| formula | symmetry | case | theory | remark | substitution energy E_sub [eV] |
|---|---|---|---|---|---|
| KLaTi2O6 | Pmm2 | O-site N (site 4 of 4), 1 in every 24 substituted | PBEsol | - | 5.18 |
| NbWSe2Te2 | P3m1 | Te-site Sb (next to 3 Nb), 1 in every 8 substituted | PBE+D3(BJ) | - | 0.84 |
| InAlAsSb | R3m | S substituting for As, 1 in 7 | optB88-vdW | doubtful: it includes the strain energy of another functional's geometry | 0.06 |
| Si2CGe | P3m1 | Si-site Ga (4-fold site), 1 in every 18 substituted | PBEsol | - | -0.04 |
| SnSi3 | R3m | Si-site Sb (next to 3 Si and 1 Sn), 1 in every 21 substituted | RPBE | doubtful: it includes the strain energy of another functional's geometry | 0.48 |
| In2SeS | R3m | Sb substituting for S (site 1 of 2), 1 in 8 | rVV10 | - | 2.00 |
| Sn3GeO8 | Immm | Sn-site Ga (site 2 of 2), 1 in every 6 substituted | PBEsol | doubtful: it includes the strain energy of another functional's geometry | 1.61 |
| Hf3C2N | I4/mmm | Hf-site Nb (next to 2 C and 4 N), 1 in every 15 substituted | MACE-MPA-0 (machine-learned potential) | - | 1.64 |
| Sn4Ge2SeTe5 | P3m1 | Sn-site Ag (site 1 of 4), 1 in every 12 substituted | PBEsol | doubtful: it includes the strain energy of another functional's geometry | 0.73 |
| Ga4Te2SeS | P3m1 | S-site P, 1 in every 4 substituted | PBE+D3(BJ) | - | 1.32 |
| MgCdZnO3 | P1 | O-site Br (next to 1 Cd and 3 Mg), 1 in every 12 substituted | PBEsol | - | 2.87 |
| PtPdSi2 | Pmc21 | Pt-site Au, 1 in every 8 substituted | PBEsol | - | 1.73 |
| MgZrInC | P-6m2 | B substituting for C, 1 in 8 | r2SCAN | - | 1.18 |
| RuCuAl | F-43m | Al-site Sn, 1 in every 8 substituted | MACE-MPA-0 (machine-learned potential) | - | 0.57 |
| CoNi3Al4 | Im-3m | Al-site Si, 1 in every 16 substituted | PET-OMat-S (machine-learned potential) | - | 0.29 |
| Mg3GaAlO6 | R3m | O-site Cl (site 4 of 6), 1 in every 24 substituted | PBE | - | 7.00 |